Calculations on a Ga atom (bonded to 4 O; 2.93 Å from the defect) at an O vacancy holding two H (charge 0; as two H on metals; the missing O was bonded to 2 In and 1 Ga; nearest metals In at 2.0 Å, Ga at 2.0 Å, In at 2.9 Å, Ga at 3.6 Å and Ga at 3.9 Å) in amorphous form of InGaZnO4 with HSE06 on r2SCAN geometries (remark: such values missed their lab check; a learned potential made the glass; includes a lasting rearrangement of the glass) yield a quadrupole coupling C_Q of ⁷¹Ga of -10.5 MHz.

With r2SCAN+rVV10, we obtain for the etch reaction ZrF4(s) + CH4(g) → ZrF3(CH3)(g) + HF(g) of ZrF4 (bulk) (space group C2/c) an overall reaction energy per atom removed of 4.98 eV.

Calculations on a freestanding 1.17 nm (110) film of cubic Ta (space group Im-3m) (5 atomic layers, with 6.5 N atoms/nm² adsorbed in an ordered layer on the top face, 300 K, current along [001]) with PBEsol + non-self-consistent spin-orbit coupling on rescaled r2SCAN geometries (remark: not checked against measurements) yield a ballistic conductance per width (Fermi level shifted by -0.2 eV) of 22.0 G₀/nm, a ballistic conductance per width (Fermi level shifted by -0.1 eV) of 22.1 G₀/nm, a ballistic conductance per width (Fermi level shifted by +0.1 eV) of 19.5 G₀/nm and a ballistic conductance per width (Fermi level shifted by +0.2 eV) of 18.4 G₀/nm.

Calculations on the Si vacancy on Si-terminated CrB-type YSi(110) (ideal cut, lowest-energy termination) with PBEsol (remark: the same calculation in r2SCAN missed its lab check on pure metals' adatoms; a lower path may exist; uses lower magnetic states in which it wasn't relaxed; this ideal face wouldn't be stable in equilibrium) yield a migration barrier (across [001]) of 2.56 eV and an activation energy of diffusion, formation plus migration (across [001], stoichiometric crystal at 300 °C) of 2.98 eV.

Calculations on aluminum atoms randomly occupying tantalum lattice sites in hexagonal TaN (space group P-6m2) (11.8 per 100 lattice sites, or 24% of the Ta sites) with LDA on PBEsol geometries yield a density of states at the Fermi level of 0.29 states/(eV atom).

With PBE0-D3(BJ), we obtain for the gas-phase reaction TeH(NHtBu) → TeH(NH2) + Me2C=CH2 (remark: not checked against measurements) a reaction enthalpy at 298 K of 77.2 kJ/mol and a reaction entropy at 298 K and 1 bar of 173 J/(mol K).

Calculations on bond cleavage in CH3NH* yielding CH3* and NH* on a hexagonal MoSi2(10-11) surface terminated by Si atoms with RPBE//rev-vdW-DF2 (remark: not checked against measurements) yield a reaction energy (each species adsorbed separately) of -0.37 eV.

Calculations on the reaction [C2H5O]* + HfCp(NMe2)3 → NMe2* + [C2H5O]Hf(C5H5)(NMe2)2 (HfCp(NMe2)3 = (cyclopentadienyl)tris(dimethylamido)hafnium) at a full inhibitor layer of ethanol (bound by EtOH + OH* → C2H5O* + H2O; 5.9 per nm²), less one molecule per cell, on amorphous HfO2 with 6.7 OH per nm² (1.19 nm² cell, gas at 10 Pa) with transition-state theory on ωB97M-V//r2SCAN+rVV10 (remark: not checked against measurements; a higher saddle may lie on the way; from a constrained structure, not a true saddle; one patch of a glass that a learned potential made; the constraint may raise the top; with estimated vibrations) yield a log10 of the rate constant of the reaction from the adsorbed state in s⁻¹ (250 °C) of -17.8.

Calculations on cubic CoSi2 (space group Fm-3m) (fluorite-type structure, in tension along [110], other stresses relaxed) with r2SCAN (remark: past the first instability in r2SCAN) yield a lowest phonon frequency (over a small supercell's wavevectors without the translations, negative if imaginary, at 15% tensile strain) of -0.53 THz.

Calculations on a 6-atom Sn cluster on Ru(0001) (lowest form found, unreacted with the surface) with PBEsol (remark: the same calculation in r2SCAN+rVV10 missed its lab check) yield a binding energy per atom against isolated adatoms (positive if bound) of 0.20 eV, an energy to detach one atom as an isolated adatom of 0.24 eV, an energy to split into adsorbed clusters of 4 and 2 atoms of 0.24 eV and an energy to split into adsorbed clusters of 3 and 3 atoms of 0.16 eV.

With r2SCAN, we obtain for an O vacancy with 2 N in place of 2 O beside it near the interface of amorphous SiO2 on amorphous InGaZnO4 (model 2) (0.5 Å into the amorphous InGaZnO4 from interface 1) (remark: one site in one model; shallow levels aren't counted) a stable charge with the Fermi level at the VBM of amorphous InGaZnO4 of 1 e and a stable charge with the Fermi level at the CBM of amorphous InGaZnO4 of 0.00 e.

Calculations on a C atom (in C8H18MoN2; bonded to 3 H and C; one of 6 alike) of the adsorbed product of the step O-Mo(NtBu)2(NMe2)* + H → O-Mo(NtBu)2* + HNMe2 (earlier: Mo(NtBu)2(NMe2)2 binds at O-H and loses NMe2 as HNMe2) on (101) surface of α-cristobalite SiO2 with a single-silanol density of 4.9 nm⁻² (coverage 0.61 per nm²) with r2SCAN on r2SCAN+rVV10 geometries (remark: the product may have lower forms) yield a Bader charge of C (ground state) of 0.00 e, a Bader charge of C (with the core hole, counting its charge) of -1.10 e, an adsorbate's gain of Bader electrons with the core hole (which overstates the charge transfer) of 0.09 and a range of the initial-state C 1s shifts over the like atoms (highest less lowest) of 0.28 eV.